## Ba$_2$PdIrO$_6$ (I4/m)
r2SCAN meta-GGA results
mean Bader basin volume (Ba): 21.9 Å³
mean Bader basin volume (Pd): 14.9 Å³
mean Bader basin volume (Ir): 10.6 Å³
mean Bader basin volume (O): 12.0 Å³